{"compound": "Al3AgAs2Se2", "space_group": "No. 115", "method": "hybrid DFT (HSE06)", "formation energy from the elements [eV/atom]": -0.67}
{"compound": "NiBiSe", "space_group": "No. 216", "method": "r²SCAN+rVV10", "formation energy from the elements [eV/atom]": 0.03}
{"compound": "Hf4ScN5", "space_group": "No. 166", "method": "DFT (r2SCAN)", "formation energy from the elements [eV/atom]": -1.97}
{"compound": "RuRe3Y2", "space_group": "No. 194", "method": "DFT (r2SCAN)", "formation energy from the elements [eV/atom]": -0.26}
{"compound": "Bi2Mg", "space_group": "No. 12", "method": "r²SCAN+rVV10", "formation energy from the elements [eV/atom]": -0.05}
{"compound": "Pt9WMg2", "space_group": "No. 123", "method": "DFT (r2SCAN)", "formation energy from the elements [eV/atom]": -0.53}
{"compound": "YRuGa3", "space_group": "Pm-3m", "method": "DFT (r2SCAN)", "formation energy from the elements [eV/atom]": -0.63}
{"compound": "Cd3BeS4", "space_group": "Pmn21", "method": "hybrid DFT (HSE06)", "formation energy from the elements [eV/atom]": -0.85}
{"compound": "BiHoO3", "space_group": "No. 161", "method": "DFT (r2SCAN)", "formation energy from the elements [eV/atom]": -2.57}
{"compound": "Co2Ge (dicobalt germanide)", "space_group": "No. 62", "method": "DFT (r2SCAN)", "formation energy from the elements [eV/atom]": 0.01}
{"compound": "Pd8Ca", "space_group": "No. 139", "method": "DFT (r2SCAN)", "formation energy from the elements [eV/atom]": -0.22}
{"compound": "tetragonal tungsten bronze Nb5Ba3O15", "method": "DFT (r2SCAN)", "formation energy from the elements [eV/atom]": -3.12}
{"compound": "Pb3CuY5", "space_group": "No. 193", "method": "DFT (r2SCAN)", "formation energy from the elements [eV/atom]": -0.65}
{"compound": "BaY2Se3", "space_group": "P-3m1", "method": "DFT (r2SCAN)", "formation energy from the elements [eV/atom]": -2.12}
{"compound": "Rh3LaBa7", "space_group": "No. 8", "method": "vdW-DF-cx", "formation energy from the elements [eV/atom]": -0.22}
{"compound": "Mg14CuSrO16", "space_group": "No. 47", "method": "r²SCAN+U", "formation energy from the elements [eV/atom]": -2.81}
{"compound": "Ba2Cu2S3", "space_group": "C2/m", "method": "hybrid DFT (HSE06)", "formation energy from the elements [eV/atom]": -1.43}
{"compound": "Al4Y2Sr6O15", "space_group": "No. 5", "method": "DFT (r2SCAN)", "formation energy from the elements [eV/atom]": -3.35}
{"compound": "PtPd5Mg4P6", "space_group": "No. 71", "method": "DFT (r2SCAN)", "formation energy from the elements [eV/atom]": -0.56}
{"compound": "ordered In0.75Ga0.25Sb", "space_group": "No. 215", "method": "r²SCAN+rVV10", "formation energy from the elements [eV/atom]": -0.19}
{"compound": "Li7Cu5Mn12O32", "space_group": "R3", "method": "r²SCAN+U", "formation energy from the elements [eV/atom]": -1.81}
{"compound": "ordered Hg0.5Cd0.5Se0.5S0.5", "space_group": "No. 160", "method": "r²SCAN+rVV10", "formation energy from the elements [eV/atom]": -0.48}
{"compound": "NbTi12Li7O30", "space_group": "No. 146", "method": "r²SCANh", "formation energy from the elements [eV/atom]": -3.12}
{"compound": "Hf3Ca2O8", "space_group": "No. 12", "method": "DFT (r2SCAN)", "formation energy from the elements [eV/atom]": -3.63}